DFT-PBEsol gives antisite mixing between the sublattices of niobium disilicide (NbSi$_{2}$) [P6$_{2}$22] (S$_{LRO}$ = 0.90, versus 1 for the ordered crystal and 0 for random site occupancy) a typical Nb–Nb nearest-neighbor distance of 3.20 Å, a typical distance d(Nb–Si) to the closest Si atom of 2.60 Å and a typical Si–Si nearest-neighbor distance of 2.56 Å.